DFT results

BaMg2S3 (Cc) was studied in r²SCAN, where its crystallographic density Dx equals 3.05 g/cm^3, its signed distance to the hull of all other phases (positive above) equals 98 meV atom⁻¹ and its cohesive energy equals 4.22 eV per atom.
Within vdW-DF-cx, NbSCl (#216) is found to have a crystallographic density Dx of 4.42 g/cm^3 and a total DOS at the Fermi energy of 0.729 per eV per atom.
BaAgSeF (P4/nmm) was studied in r2SCAN+rVV10, where its crystallographic density Dx equals 6.47 g/cm^3, its signed distance to the hull of all other phases (positive above) equals -64 meV atom⁻¹ and its cohesive energy equals 4.53 eV per atom.
Within r²SCAN, Ba2WO5 (#12) (ISPIN = 1) is found to have a crystallographic density Dx of 7.29 g/cm^3 and a cohesive energy of 6.24 eV per atom.
Within r²SCAN, SrCO3 (strontium carbonate) (#186) is found to have a crystallographic density Dx of 3.77 g/cm^3, a signed distance to the hull of all other phases (positive above) of 38 meV atom⁻¹ and a cohesive energy of 6.01 eV per atom. When SrCO3 (strontianite, Pnma) is measured, the density is 3.78 g/cm³ (given as specific gravity).
1T-tin diselenide was studied in r2SCAN+rVV10, where its crystallographic density Dx equals 5.82 g/cm^3, its signed distance to the hull of all other phases (positive above) equals -67 meV atom⁻¹ and its cohesive energy equals 3.40 eV per atom. Experimentally, it has a density of 6.01 g/cm³ (trigonal) and a cohesive energy of 3.03 eV per atom (heats of formation).
LaPt3Si (P4mm) was studied in r²SCAN, where its crystallographic density Dx equals 13.28 g/cm^3 and its total DOS at the Fermi energy equals 0.62 per eV per atom.
Within r2SCAN+D4, Br2O (dibromine monoxide) (#33) is found to have a crystallographic density Dx of 4.02 g/cm^3 and a signed distance to the hull of all other phases (positive above) of 248 meV atom⁻¹.
RhSn4 (#152) was studied in r²SCAN, where its crystallographic density Dx equals 8.23 g/cm^3, its signed distance to the hull of all other phases (positive above) equals 25 meV atom⁻¹, its cohesive energy equals 3.92 eV per atom and its total DOS at the Fermi energy equals 0.35 per eV per atom.
AlSbO4 (aluminum antimonate) (#65) was studied in r²SCAN, where its crystallographic density Dx equals 5.77 g/cm^3, its signed distance to the hull of all other phases (positive above) equals 7 meV atom⁻¹ and its cohesive energy equals 5.22 eV per atom.
Rb2IrTlH6 (#225) was studied in r2SCAN+rVV10, where its crystallographic density Dx equals 6.43 g/cm^3, its signed distance to the hull of all other phases (positive above) equals 29 meV atom⁻¹ and its cohesive energy equals 2.87 eV per atom.
Li3LuF6 (#12) was studied in r2SCAN+rVV10, where its crystallographic density Dx equals 4.77 g/cm^3, its signed distance to the hull of all other phases (positive above) equals 95 meV atom⁻¹ and its cohesive energy equals 5.09 eV per atom.
LiPdH (P4/mmm) was studied in r²SCAN, where its crystallographic density Dx equals 6.24 g/cm^3, its signed distance to the hull of all other phases (positive above) equals 19 meV atom⁻¹ and its total DOS at the Fermi energy equals 0.14 per eV per atom.
Li2Ca4Hf9N14 (#164) was studied in r²SCAN, where its crystallographic density Dx equals 9.41 g/cm^3, its signed distance to the hull of all other phases (positive above) equals 6 meV atom⁻¹, its cohesive energy equals 6.45 eV per atom and its total DOS at the Fermi energy equals 0.15 per eV per atom.
Within GGA-PBE, Mg3PtAu2In3 (#189) is found to have a crystallographic density Dx of 9.08 g/cm^3, a signed distance to the hull of all other phases (positive above) of 8 meV atom⁻¹, a cohesive energy of 3.03 eV per atom and a total DOS at the Fermi energy of 0.37 per eV per atom.
Within r2SCAN+rVV10, Rb2MoSe4 (#62) is found to have a crystallographic density Dx of 4.17 g/cm^3, a signed distance to the hull of all other phases (positive above) of 12 meV atom⁻¹ and a cohesive energy of 3.61 eV per atom.
Within r²SCAN, ThIrB4 (#139) is found to have a crystallographic density Dx of 11.30 g/cm^3, a signed distance to the hull of all other phases (positive above) of 109 meV atom⁻¹, a cohesive energy of 6.94 eV per atom and a total DOS at the Fermi energy of 0.25 per eV per atom.
MoAsTe (R-3m) (no spin) was studied in r2SCAN+D4, where its crystallographic density Dx equals 7.40 g/cm^3.
Within r²SCAN, BePdS2 (#131) is found to have a crystallographic density Dx of 4.50 g/cm^3, a signed distance to the hull of all other phases (positive above) of 28 meV atom⁻¹ and a cohesive energy of 4.27 eV per atom.
Ga2TeSe2 (#9) was studied in r2SCAN+rVV10, where its crystallographic density Dx equals 5.23 g/cm^3, its signed distance to the hull of all other phases (positive above) equals 24 meV atom⁻¹ and its cohesive energy equals 3.37 eV per atom.
Ir2Te2BrCl (#25) was studied in r2SCAN+rVV10, where its crystallographic density Dx equals 8.55 g/cm^3, its signed distance to the hull of all other phases (positive above) equals 48 meV atom⁻¹, its cohesive energy equals 4.21 eV per atom and its total DOS at the Fermi energy equals 0.05 per eV per atom.
Within r2SCAN+rVV10, Bi2Te2S (#12) is found to have a crystallographic density Dx of 7.29 g/cm^3 and a cohesive energy of 2.95 eV per atom. Experimentally, Bi2Te2S (tetradymite, R-3m) has a density of 7.332 g/cm³ (natural mineral).
MgAuGa (#62) was studied in r²SCAN, where its crystallographic density Dx equals 8.94 g/cm^3, its signed distance to the hull of all other phases (positive above) equals -30 meV atom⁻¹, its cohesive energy equals 3.10 eV per atom and its total DOS at the Fermi energy equals 0.30 per eV per atom.
Within r²SCAN, cubic perovskite CaCoH3 is found to have a crystallographic density Dx of 3.87 g/cm^3, a signed distance to the hull of all other phases (positive above) of 2 meV atom⁻¹ and a cohesive energy of 3.28 eV per atom.